DFT results

TASK gives V_O + N near the interface of a-Al2O3 on bixbyite In2O3(001) (1.2 Å into the amorphous Al2O3 from interface 1) (remark: one site in one model; includes a wider rearrangement of the stack; the same calculation in HSE06 missed its lab check) a +4/+2 thermodynamic transition level with respect to the VBM of bixbyite In2O3 of 0.59 eV.